Calculated properties

Q: What does r2SCAN give for PtAu2 (11-20) in No. 164 (4.3 Å thick)?
A: The surface energy is 1.50 J/m².

Q: What does PET-OMat-S (machine-learned potential) give for Sr2SbSnP (010) in No. 11 (13.2 Å thick)?
A: The surface energy is 0.51 J/m².

Q: What does PBEsol give for the (110) surface of Co2CuAl2 in I4/mmm (6.0 Å film)?
A: The surface energy is 1.80 J/m².

Q: What does r2SCAN give for the (11-20) surface of PdAuCuSn2 in P3m1 (6.6 Å film)?
A: The surface energy is 0.76 J/m².

Q: What does HSE06 give for Y3CoTe (010) in No. 11 (9.7 Å thick) (remark: doubtful: it includes the strain energy of another functional's geometry)?
A: The surface energy is 1.07 J/m².

Q: What does r2SCAN give for fluorite PaO2 (110) (5.7 Å thick)?
A: The surface energy is 1.60 J/m².

Q: What does HSEsol give for LaTaO4 (001) in No. 88 (11.5 Å thick) (remark: doubtful: it includes the strain energy of another functional's geometry)?
A: The surface energy is 0.83 J/m².

Task: estimate the MS0 result for RbAgInCl6 (100) in No. 5 (13.8 Å thick) (remark: doubtful: it includes the strain energy of another functional's geometry).
Answer: surface energy 0.10 J/m²

Q: What does rev-vdW-DF2 give for the (100) surface of Pt7SnSb2 in I4/mmm (4.0 Å film) (remark: doubtful: it includes the strain energy of another functional's geometry)?
A: The surface energy is 1.40 J/m².

Q: What does PET-OMat-S (machine-learned potential) give for the (100) surface of LaRuIrB2 in I-4m2 (7.8 Å film)?
A: The surface energy is 1.97 J/m².

Task: estimate the MACE-MPA-0 (machine-learned potential) result for Ni8N (111) in No. 225 (4.1 Å thick).
Answer: surface energy 1.91 J/m²

Task: estimate the LDA result for CuAlSSe (010) in No. 9 (3.8 Å thick) (remark: doubtful: it includes the strain energy of another functional's geometry).
Answer: surface energy 0.55 J/m²

Q: What does PET-OMAD-S (machine-learned potential) give for the (010) surface of CuGeSiP3 in Cm (7.5 Å film)?
A: The surface energy is 0.89 J/m².

Task: estimate the TPSS result for In2GaP2As (100) in No. 119 (8.2 Å thick) (remark: doubtful: it includes the strain energy of another functional's geometry).
Answer: surface energy 0.52 J/m²

Q: What does HSE06 give for HfNb2Sn (010) in No. 11 (3.6 Å thick) (remark: doubtful: it includes the strain energy of another functional's geometry)?
A: The surface energy is 2.05 J/m².

Q: What does r2SCAN give for HfTi2SiC4 (11-20) in No. 156 (5.0 Å thick)?
A: The surface energy is 2.04 J/m².

Q: What does r2SCAN give for SrCaGa2 (010) in No. 38 (6.2 Å thick) (remark: doubtful: it includes the strain energy of another functional's geometry)?
A: The surface energy is 0.69 J/m².

Q: What does PET-OMat-S (machine-learned potential) give for Ga4BAs4Sb (11-20) in No. 160 (3.9 Å thick)?
A: The surface energy is 0.29 J/m².

Q: What does r2SCAN+SOC give for NbWB (001) in No. 63 (6.3 Å thick)?
A: The surface energy is 3.74 J/m².

Task: estimate the r2SCAN result for hexagonal FeNiGe (11-20) (8.0 Å thick) (remark: not the ground state).
Answer: surface energy 1.30 J/m²

Q: What does r2SCAN give for CaAg2In (110) in No. 225 (7.3 Å thick)?
A: The surface energy is 0.73 J/m².

Q: What does HSE12s+SOC give for the (010) surface of Y3Ag2Si4 in C2/m (8.4 Å film) (remark: doubtful: it includes the strain energy of another functional's geometry)?
A: The surface energy is 1.24 J/m².

Q: What does PBEsol give for RbKSc2As2O (100) in No. 107 (4.3 Å thick)?
A: The surface energy is 0.70 J/m².

Task: estimate the PBEsol result for Ag2CdSiS3Te (010) in No. 8 (15.7 Å thick).
Answer: surface energy 0.35 J/m²

Q: What does LDA give for CaYO2Cl (010) in No. 12 (7.9 Å thick) (remark: doubtful: it includes the strain energy of another functional's geometry)?
A: The surface energy is 0.94 J/m².

Q: What does r2SCAN+D3(BJ)-ATM give for ScPdAu4 (010) in No. 12 (4.3 Å thick)?
A: The surface energy is 1.40 J/m².

Task: estimate the r2SCAN result for MoNi2Si3 (11-20) in No. 160 (5.6 Å thick).
Answer: surface energy 1.96 J/m²

Task: estimate the PET-OMat-S (machine-learned potential) result for the (10-11) surface of Pt4Cu in R-3m (9.4 Å film).
Answer: surface energy 1.88 J/m²

Task: estimate the SCAN+rVV10 result for Mg2Ir3Zn3 (010) in No. 38 (17.8 Å thick) (remark: doubtful: it includes the strain energy of another functional's geometry).
Answer: surface energy 1.80 J/m²

Task: estimate the SOGGA result for the (0001) surface of Pt3Al2 in P63/mmc (19.4 Å film) (remark: doubtful: it includes the strain energy of another functional's geometry).
Answer: surface energy 1.43 J/m²

Q: What does optB88-vdW give for the (110) surface of Ca2AgN in Cmcm (10.4 Å film) (remark: doubtful: it includes the strain energy of another functional's geometry)?
A: The surface energy is 1.22 J/m².

Task: estimate the PET-OMat-S (machine-learned potential) result for Ru2CoNi (11-20) in No. 187 (7.8 Å thick).
Answer: surface energy 2.64 J/m²